DFT results

[r2SCAN] Ti3Ba4O10(120) in Fmm2, terminated by a half-occupied layer of O, with BaO, Ti, a half-occupied layer of O, BaO, 2 O, Ti, a half-occupied layer of O and BaO beneath: mean in-plane tensile surface stress = -0.4 N/m
[r2SCAN] OsPuB4(010) in Cmmm, Pu-terminated, with 2 B beneath: mean in-plane tensile surface stress = 4.3 N/m
[r2SCAN+rVV10] AuLaBaTe3(130) in Cmcm, Au-terminated, with BaTe beneath: mean in-plane tensile surface stress = 0.5 N/m
[r2SCAN] BaGe3(10-11) in P63/mmc, terminated by 2 Ge, with Ba beneath: mean in-plane tensile surface stress = 0.7 N/m